Calculated properties

Formula, Symmetry, Case, Functional, Remark, Result
SrHBr, P4/nmm, "neutral Br interstitial, 24-atom cell", DFT (PBEsol), doubtful: a label or description may not fit the structure that was computed, M_tot per cell 0.999 μ_B; highest spin moment of any atom 0.074 μ_B
Zn6S4SeTe, P3m1, "Bi(Te), on 1 of 4 sublattice sites", DFT (PBEsol), "doubtful: the moment doesn't fit the electron count, so bands are partly filled on this k-mesh", M_tot per cell 0.612 μ_B; highest spin moment of any atom 0.163 μ_B
α-Pb3V2O8, C2, "Bi(Pb) (8-fold site), on 1 of 6 sublattice sites", DFT (PBEsol), -, M_tot per cell 0.999 μ_B; highest spin moment of any atom 0.238 μ_B
GaB2As3, P3m1, "C substituting for B (site 1 of 2), 1 in 8", DFT (PBEsol), doubtful, M_tot per cell 0.328 μ_B; highest spin moment of any atom 0.045 μ_B
MgCdZnO3, P3m1, "neutral Cd vacancy, 24-atom cell", BLYP, -, M_tot per cell 2 μ_B; highest spin moment of any atom 0.241 μ_B
Li4GeS3O, Cmc21, "Ga(Ge), on 1 of 4 sublattice sites", RPBE+D3, doubtful, M_tot per cell 0.000 μ_B; highest spin moment of any atom 0.000 μ_B
delafossite LaCuO2, R-3m, "neutral Cu vacancy, under -1.5% of biaxial strain in the (0001) plane (on the ordered crystal's own axes), 28-atom cell", PBEsol+U, -, M_tot per cell 1 μ_B; highest spin moment of any atom 0.056 μ_B
ordered Mg0.5Hg0.5S, R3m, "P(S) (next to 1 Hg and 3 Mg), on 1 of 14 sublattice sites", B3LYP, doubtful, M_tot per cell 1 μ_B
ilmenite-type MgGeO3, -, "neutral V(Mg), simulation box of 40 atoms", DFT (PBEsol), -, M_tot per cell 2 μ_B; highest spin moment of any atom 0.243 μ_B
Li2TaNbO6, R3, "neutral Nb vacancy, 40-atom cell", DFT (PBEsol), -, M_tot per cell 5 μ_B; highest spin moment of any atom 0.817 μ_B
half-Heusler ScPdSb, F-43m, "Ti substituting for Sc, 1 in 8", optB88-vdW, doubtful, M_tot per cell 0.333 μ_B; highest spin moment of any atom 0.214 μ_B
ordered Ga0.25In0.75N, P-43m, "neutral V(Ga), simulation box of 32 atoms", DFT (PBE), -, M_tot per cell 3 μ_B; highest spin moment of any atom 0.471 μ_B
TiSn4S10, -, "Cl substituting for S (site 1 of 5) in a sheet, 5% Cl", r2SCAN meta-GGA, doubtful, M_tot per cell 0.335 μ_B; highest spin moment of any atom 0.163 μ_B
NaIO2F2, Cmcm, "Pb substituting for Na, 1 in 4", r2SCAN meta-GGA, doubtful, M_tot per cell 0.335 μ_B; highest spin moment of any atom 0.078 μ_B
tetragonal PbTiO3, P4mm, "Cl substituting for O (2-fold site), 1 in 18", r2SCAN meta-GGA, -, M_tot per cell 1 μ_B; highest spin moment of any atom 0.284 μ_B
NiCO3, R-3c, "Co substituting for Ni, 1 in 8", r2SCAN+rVV10, -, M_tot per cell 1 μ_B; highest spin moment of any atom 2.696 μ_B
Pb2HfTiO6, Pmm2, "Cl substituting for O (next to 1 Hf and 1 Ti), 16.7% Cl", DFT (PBE), "doubtful: the run may have ended in a false, metastable or unconverged electronic or spin state", M_tot per cell 0.000 μ_B; highest spin moment of any atom 0.000 μ_B
ordered In0.25Ga0.75Te, P3m1, "Bi(Te) (site 2 of 4), on 1 of 16 sublattice sites", PBE+D3(BJ), doubtful, M_tot per cell 0.257 μ_B; highest spin moment of any atom 0.049 μ_B
lithium platinum sulfide (LiPt2S3), R-3m, "Co(Pt) (4-fold site), Co doping level: 12.5%", AM05, -, M_tot per cell 1 μ_B; highest spin moment of any atom 0.938 μ_B
ordered MgBr1.5I0.5, P3m1, "Cu(Mg) (next to 6 Br), on 1 of 8 sublattice sites", PBE+D3, "doubtful: the moment doesn't fit the electron count, so bands are partly filled on this k-mesh", M_tot per cell 0.774 μ_B; highest spin moment of any atom 0.357 μ_B
ordered MgSn0.5Si0.5N2, I-4, "In(Si), on 1 of 4 sublattice sites", DFT (PBEsol), -, M_tot per cell 1 μ_B; highest spin moment of any atom 0.117 μ_B
2H-AlP, -, "neutral Al(P), simulation box of 36 atoms", B3LYP, -, M_tot per cell 2 μ_B; highest spin moment of any atom 0.181 μ_B
ordered ScIn0.5Al0.5O3, R3, "Sn(Sc) (site 2 of 2), on 1 of 8 sublattice sites", DFT (PBEsol), -, M_tot per cell 0.926 μ_B; highest spin moment of any atom 0.130 μ_B
Mg6SeTe5, P3m1, "Bi(Te) (site 2 of 5), Bi doping level: 5%", DFT (PBE), "doubtful: the moment doesn't fit the electron count, so bands are partly filled on this k-mesh", M_tot per cell 0.778 μ_B; highest spin moment of any atom 0.243 μ_B
scandium tantalum oxide (ScTaO4), I-4m2, "F(O) (next to 1 Sc and 2 Ta), F doping level: 12.5%", r2SCAN meta-GGA, doubtful, M_tot per cell 0.279 μ_B; highest spin moment of any atom 0.109 μ_B
GeSi2O6, C2, "Sb(Ge), on 1 of 4 sublattice sites", DFT (PBEsol), -, M_tot per cell 1 μ_B; highest spin moment of any atom 0.179 μ_B
ordered MgGe0.5Si0.5N2, Pc, "O(N) (site 3 of 4), on 1 of 16 sublattice sites", PW91, -, M_tot per cell 1 μ_B; highest spin moment of any atom 0.375 μ_B
indium oxide (In2O3), Pbcn, "N(O) (site 1 of 2), on 1 of 24 sublattice sites", DFT (PBE), -, M_tot per cell 1 μ_B; highest spin moment of any atom 0.678 μ_B
calcium zinc fluoride (CaZnF4), Cmmm, "Al(Ca), on 1 of 4 sublattice sites", DFT (PBEsol), doubtful, M_tot per cell 0.077 μ_B; highest spin moment of any atom 0.011 μ_B
ordered Sn0.5Si0.5O2, P-421m, "neutral V(Sn), simulation box of 24 atoms", RPBE, -, M_tot per cell 3.952 μ_B; highest spin moment of any atom 0.333 μ_B
ordered KBr0.5Cl0.5, P4/mmm, "neutral V(Br), simulation box of 32 atoms", r2SCAN meta-GGA, -, M_tot per cell 1 μ_B; highest spin moment of any atom 0.011 μ_B
ordered Cd0.5Mg0.5S, P3m1, "Cu(Cd), on 1 of 9 sublattice sites", AM05, -, M_tot per cell 0.998 μ_B; highest spin moment of any atom 0.341 μ_B